B3LYP-D4/C-PCM with no outer waters predicts that the aqueous [IrCl(H2O)5]²⁺ ion (octahedral structure, 2S + 1 = 1) (remark: a structure keeps a stray imaginary mode) has an internuclear distance of the Ir–Cl bond of 2.335 Å, a shortest Ir–OH2 bond length of 2.063 Å and a longest Ir–OH2 bond length of 2.108 Å.